First-principles data

bixbyite In2O3 [Ia-3], substitutional beryllium on the indium site, 6-coordinate In site, mean In–O bond length 2.19 Å, spin-only moments 1 μB (charge 0) and 0 μB (charge -1); DD-r2SCAN (remark: the same atoms are lower as another defect; the host also self-traps holes; such values missed their lab check); vertical PL energy, valence band hole captured by the defect at q = -1 0.61 eV; E_abs for hole photoemission to the valence band from q = 0 (vertical) 2.94 eV
Ge-I, zinc in an interstitial position, spin state with total moment 1 μB for defect charge +1 and 0 μB for defect charge 0; HISS (remark: such values missed their lab check); vertical emission energy for radiative electron capture at charge state +1 0.41 eV; vertical optical transition energy for electron ionization at q = 0 0.43 eV; vertical PL energy, valence band hole captured by the defect at q = 0 0.63 eV; E_abs for hole photoemission to the valence band from q = +1 (vertical) 0.66 eV
β-Si3N4 [P63/m], Os on Si's site, net spin 0 μB at charge 0 and 1 μB at charge -1; DFT-HSE06 (remark: such energies were too low in their lab check); vertical emission energy for radiative electron capture at charge state 0 1.53 eV; vertical optical transition energy for electron ionization at q = -1 3.16 eV; vertical PL energy, valence band hole captured by the defect at q = -1 2.60 eV; E_abs for hole photoemission to the valence band from q = 0 (vertical) 4.24 eV
monoclinic ZrO2, substitutional rhenium on the zirconium site, spin state with total moment 2 μB for defect charge +1 and 3 μB for defect charge 0; DD-r2SCAN (remark: a lower electronic state was found; such values missed their lab check); vertical emission energy for radiative electron capture at charge state +1 1.09 eV; vertical optical transition energy for electron ionization at q = 0 4.21 eV
baddeleyite-type HfO2, substitutional phosphorus on the oxygen site, 3-coordinate O site, mean O–Hf bond length 2.08 Å, spin-only moments 1 μB (charge +2) and 0 μB (charge +1), charge +1 in a higher-lying local minimum; DFT-HSE06 (remark: it has rearranged away from the named sites; one charge is never the lowest (negative U); such energies were too low in their lab check); vertical emission energy for radiative electron capture at charge state +2 2.09 eV; vertical optical transition energy for electron ionization at q = +1 4.04 eV
diamond cubic Si, germanium in an interstitial position, total magnetic moment 1 μB for q = +1 and 0 μB for q = 0, metastable configuration at q = +1; DFT-HSE06 (remark: one charge is never the lowest (negative U); such energies were too low in their lab check); vertical emission energy for radiative electron capture at charge state +1 0.50 eV; vertical optical transition energy for electron ionization at q = 0 1.09 eV; E_abs for hole photoemission to the valence band from q = +1 (vertical) 0.64 eV
α-quartz SiO2 [P3221], Mg on Si's site, net spin 1 μB at charge -1 and 0 μB at charge -2; DFT-r2SCAN (remark: such energies were too low in their lab check); vertical emission energy for radiative electron capture at charge state -1 3.47 eV; vertical optical transition energy for electron ionization at q = -2 4.81 eV; vertical PL energy, valence band hole captured by the defect at q = -2 1.79 eV; E_abs for hole photoemission to the valence band from q = -1 (vertical) 3.14 eV
beta-Ga2O3, substitutional carbon on the oxygen site, 3-coordinate O site, mean O–Ga bond length 1.87 Å, spin-only moments 0 μB (charge +2) and 1 μB (charge +1), charge +2 in a higher-lying local minimum; DD-r2SCAN (remark: one charge is never the lowest (negative U); a lower electronic state was found; such values missed their lab check); vertical emission energy for radiative electron capture at charge state +2 1.83 eV; vertical optical transition energy for electron ionization at q = +1 5.03 eV
InGaZnO4 [P2/m], substitutional selenium on the oxygen site, ordered-cation cell, O site, neighbours 2 Ga + 2 Zn, d_avg = 2.03 Å, M = 1 μB (q = +1), M = 0 μB (q = 0), metastable at q = 0; DFT-HSE06 (remark: one charge is never the lowest (negative U); such energies were too low in their lab check); vertical emission energy for radiative electron capture at charge state +1 1.00 eV; vertical optical transition energy for electron ionization at q = 0 2.49 eV; vertical PL energy, valence band hole captured by the defect at q = 0 0.53 eV; E_abs for hole photoemission to the valence band from q = +1 (vertical) 2.02 eV
hexagonal GaN, substitutional potassium on the gallium site, spin state with total moment 1 μB for defect charge +1 and 2 μB for defect charge 0; HISS (remark: the spin is unsure; may be a broken-symmetry spin state; such values missed their lab check); vertical emission energy for radiative electron capture at charge state +1 2.16 eV; vertical optical transition energy for electron ionization at q = 0 3.63 eV; vertical PL energy, valence band hole captured by the defect at q = 0 0.43 eV; E_abs for hole photoemission to the valence band from q = +1 (vertical) 1.90 eV
4H-SiC, substitutional silver on the silicon site, at the h site of Si, total magnetic moment 3 μ_B for q = 0 and 2 μ_B for q = -1; DFT-r2SCAN (remark: the spin is unsure; such energies were too low in their lab check); vertical emission energy for radiative electron capture at charge state 0 1.19 eV; vertical optical transition energy for electron ionization at q = -1 1.68 eV; vertical PL energy, valence band hole captured by the defect at q = -1 0.93 eV; E_abs for hole photoemission to the valence band from q = 0 (vertical) 1.42 eV
α-Al2O3 [R-3c], Ir on Al's site, net spin 2 μB at charge +2 and 1 μB at charge +1; DFT-r2SCAN (remark: such energies were too low in their lab check); vertical emission energy for radiative electron capture at charge state +2 5.63 eV; E_abs for hole photoemission to the valence band from q = +2 (vertical) 1.52 eV
hexagonal La2O3 [P-3m1], substitutional manganese on the lanthanum site, total magnetic moment 3 μB for q = +1 and 4 μB for q = 0, metastable configuration at q = 0; DD-r2SCAN (remark: one charge is never the lowest (negative U); the host also self-traps holes; such values missed their lab check); vertical PL energy, valence band hole captured by the defect at q = 0 0.50 eV; E_abs for hole photoemission to the valence band from q = +1 (vertical) 3.68 eV
w-AlN, substitutional mercury on the aluminum site, spin state with total moment 2 μB for defect charge +1 and 1 μB for defect charge 0; DFT-HSE06 (remark: such energies were too low in their lab check); vertical emission energy for radiative electron capture at charge state +1 4.46 eV; vertical optical transition energy for electron ionization at q = 0 5.51 eV; vertical PL energy, valence band hole captured by the defect at q = 0 0.08 eV; E_abs for hole photoemission to the valence band from q = +1 (vertical) 1.13 eV